compound & case & method & remark & spin-only total magnetic moment of the supercell, charge state 0 [μ_B] & d$_{min}$ of the F atom (bond to Hf, q = 0) [angstrom] & IAO charge of the F atom, charge state 0 [e] \\
\hline
O dangling bond (backed by one Hf) with F in place of the O near the interface of amorphous HfO2 on monolayer WS2 & 2.0 Å into the a-HfO$_{2}$ from interface 1 & HSE06+D3(BJ) & one site in one model & 0.00 & 1.912 & -0.50 \\